- HfLaSbO6(11-22) (P312): r2SCAN meta-GGA surface energy 1.13 J/m2
- CuY2LiSe4 (P2/m): r2SCAN meta-GGA formation energy -1.70 eV/atom
- Mg2BaSb2 (P-3m1): the study of doping limits (r2SCAN+rVV10, against HSE06's band edges) n-type doping limit below the conduction-band bottom -0.55 eV, p-type doping limit above the valence-band top -0.14 eV, higher doping limit -0.14 eV
- TaNb5Se8 (Pm), slab: large: RPBE adsorption energy of H by RPBE -0.83 eV, adsorption energy of S by RPBE -2.59 eV, adsorption energy of H less that of S by RPBE 1.76 eV
- CaGeI4(110) (Cmmm): r2SCAN meta-GGA surface energy 0.08 J/m2
- VAl3O6(-111) (P-1): r2SCAN+U surface energy 1.70 J/m2
- Mn3SbON3 (R3m): SCAN formation energy -0.44 eV/atom
- La23RuO48(10-1) (Pm): r2SCAN meta-GGA (remark: perhaps lowered by a distortion) surface energy 0.73 J/m2
- AlLiCs2As2 (Cmce): r2SCAN+rVV10 bulk modulus 25 GPa
- Al2InZr(111) (P4/mmm): r2SCAN meta-GGA surface energy 0.73 J/m2
- Mn4Y3CaSrNaK2O16 (P-1): r2SCAN meta-GGA formation energy -2.69 eV/atom
- TcBaO3 (P6_3/mmc): r2SCAN meta-GGA largest atomic moment 1.37 μB, magnetisation 0.00 T, lead of parallel spins over the best other order -254 meV per magnetic atom
- ordered Hf0.25Zr0.75O2(112) (P-1): G0W0@r2SCAN, with the vacuum from r2SCAN electron affinity by G0W0 at the most stable face 2.48 eV, ionisation energy by G0W0 at the most stable face 8.17 eV
- Y3Ge8 (Immm), (013) surface: r2SCAN meta-GGA surface energy 0.77 J/m2
- HfNiF7 (P2_1): r2SCAN+rVV10 calculated band gap 0.75 eV
- Sc2Se3 (R-3m): r2SCAN+D4 formation energy -1.92 eV/atom
- MoLa2O6 (I4_1/acd): r2SCAN+U bulk modulus 104 GPa
- Ba3NTe(11-21) (P6_3/mmc): r2SCAN meta-GGA surface energy 0.14 J/m2
- Al2GaLiAs2Se2 (P-4m2): r2SCAN+rVV10 formation energy -0.87 eV/atom
- BiTcO5 (P-1): rev-vdW-DF2 density 5.08 g/cm³
- chalcopyrite MgSiAs2(110) (I-42d): r2SCAN+rVV10 ionization potential 5.49 eV
- Bi4ThO12 (P-31m): r2SCAN+rVV10 density 7.99 g/cm³, energy above competing phases 263 meV/atom, cohesive energy 4.31 eV/atom
- Nb13Yb6C18 (R-3m): r2SCAN meta-GGA density 8.92 g/cm³, energy above competing phases 23 meV/atom, cohesive energy 6.84 eV/atom, states at Fermi level 0.51 per eV per atom
- BaCa3Mg8N8 (P-3m1): r2SCAN meta-GGA electronic permittivity by r2SCAN 5.44